DFT results

r²SCAN gives AlZn$_2$Hf (110) (P4/mmm) a surface energy of 1.91 J/m². r²SCAN gives Mn$_{10}$Ge$_3$Si$_3$ (10-12) (P-62m) a surface energy of 1.42 J/m². r2SCAN+rVV10 predicts that Au$_3$GaN$_{20}$O$_{56}$ (001) (P-1) has a surface energy of 0.24 J/m². r²SCAN predicts that ZnNiY (0001) (P-62m) (spin-restricted) has a surface energy of 1.44 J/m².